Computed values

hexagonal Hf (P63/mmc, hexagonal), interstitial Cl diffusion; r²SCAN+rVV10 on rescaled r²SCAN geometries (remark: not checked against measurements); diffusion barrier in the (001) plane without zero-point correction 2.09 eV; diffusion barrier in the (001) plane with r2SCAN zero-point correction 2.07 eV